DFT results

*HCOOH → *COOH + *H on Ru(10-15) predosed with oxygen to 8.9 atoms nm⁻², cell cross-section 1.35 nm^2 by r2SCAN+rVV10//rev-vdW-DF2 (remark: the same calculation in rev-vdW-DF2 missed its lab check on clean surfaces' barriers; the layer rearranges into a higher form than its reference, and a lower one may exist; the search may have missed a lower arrangement of the layer; the clean surface's value is doubtful) -> ETS(covered) − ETS(clean), both relative to the gas phase 1.28 eV
HCOOH* decomposition into HCO* and OH* on the Mo(110) surface carrying 2.3 acac groups per nm², 1.75 nm² cell, acac: acetylacetonate by RPBE//rev-vdW-DF2 (remark: the layer has a lower arrangement that the search missed; the clean surface's cell may differ in width) -> ETS(covered) − ETS(clean), both relative to the gas phase 1.29 eV